DFT results

antimonselite (antimony selenide); GGA-PBE (remark: the highest of several in any direction); LO phonon frequency at Γ: 221 cm⁻¹
scheelite-type SrMoO4 (I41/a); revPBE (remark: the highest of several in any direction); LO phonon frequency at Γ: 875 cm⁻¹
brucite Mg(OH)2 (P-3m1); r²SCAN+rVV10 (remark: the highest of several in any direction); LO phonon frequency at Γ: 3844 cm⁻¹
neodymium vanadate (No. 141); r²SCAN (remark: the highest of several in any direction); LO phonon frequency at Γ: 955 cm⁻¹
pyrophanite (MnTiO3) (R-3); PBE0 (remark: the highest of several in any direction); LO phonon frequency at Γ: 771 cm⁻¹
m-lanthanum vanadate; revPBE+D3 (remark: the highest of several in any direction); LO phonon frequency at Γ: 915 cm⁻¹
tetragonal calcium tungstate; r²SCAN+D3 (remark: the highest of several in any direction); LO phonon frequency at Γ: 907 cm⁻¹
magnesium aluminate spinel; r²SCAN (remark: the highest of several); LO phonon frequency at Γ: 855 cm⁻¹